Calculated properties

Q: What does r2SCAN on HSE06 geometries give for Cu on Si's site in zinc-blende SiGe in F-43m (an ordered alloy, charge -2, spin 1/2, about Cs symmetry, nucleus: Ge with 1 Cu at 2.32 Å and 3 Si at 2.37 to 2.42 Å, 3.72 Å from the atom with the most spin, mean of 2 alike) (remark: the isotropic part lacks core polarization)?
A: The isotropic hyperfine coupling A_iso of the ⁷³Ge nucleus is -23.6 MHz and the ⁷³Ge anisotropic hf coupling A_aniso (A∥ = A_iso + 2A_aniso) is -2.87 MHz.